Simulation summary

Crystal	Case	Functional	Remark	⁷⁵As isotropic hyperfine coupling constant a_iso [MHz]	b(⁷⁵As) (anisotropic hf term, A∥ = a + 2b) [MHz]
zinc-blende GaAs	Na-for-Ga substitution (Na_Ga), charge -1, spin 1/2, about C3v symmetry, nucleus: As with 3 Ga at 2.44 Å and 1 Na at 2.68 Å, with the most spin	PBEsol on HSE06 geometries	the isotropic part lacks core polarization; in a test radical the isotropic part was over 25% off the all-electron value	41.6	131